According to vdW-DF2, SiMe3(NHSiMe3) adsorbed on bare Ir(111) (coverage 0.98 per nm², reacted: split into Si2C4H13N (on Ir) and 2 × CH3 (on Ir), 2 Si-C bonds opened) (remark: the same calculation in r2SCAN+rVV10 missed its lab check; other products may be lower) has a reactive chemisorption energy, gas-phase reference (negative = exothermic) of 0.68 eV.

According to r2SCAN+rVV10, CF3/Co(0001), clean surface (undissociated, 1.19 molecules/nm²) has a Q_Bader(adsorbate), net of -0.54 e, a ΔΦ of 0.35 eV and an absolute Hirshfeld spin moment of the adsorbate of 0.05 μB.

According to rev-vdW-DF2, the band of the bend of CH bonded to two C (mixed with the C-C stretch of CH bonded to two C; the highest in wavenumber of 7 such; one mode per cell) at the reacting site after the step O-H* + Hf(MeCp)2Me(OMe) → O-Hf(MeCp)2(OMe)* + CH4 on hydroxylated (0001) surface of α-Al2O3 at a bridging OH coverage of 15.3 nm⁻² (cell area 1.4 nm²) (remark: such values missed their lab check in r2SCAN+rVV10; the product may have lower forms) has a vibrational frequency in the harmonic approximation of 1384 cm-1.

According to r2SCAN+rVV10, a free-standing (111) film of 5 cation layers cut from polar orthorhombic (Pca21) HfO2 (polar axis c, with 6 H2O taken up on each face per 45 Å² cell) (remark: not checked against measurements) has a deviation of the cation interplanar spacing d_1,2 from its bulk value (planes indexed from the surface with positive polarization charge) of 0.9 %, a deviation of the cation interplanar spacing d_2,3 from its bulk value (planes indexed from the surface with positive polarization charge) of 0.8 %, a deviation of the cation interplanar spacing d_3,4 from its bulk value (planes indexed from the surface with positive polarization charge) of 0.7 % and a deviation of the cation interplanar spacing d_4,5 from its bulk value (planes indexed from the surface with positive polarization charge) of 0.4 %.